Within SevenNet-l3i5 (machine-learned potential), Cd1 H6 Zr1 (R-3m, no. 166) is found to have a K0 of 114 GPa.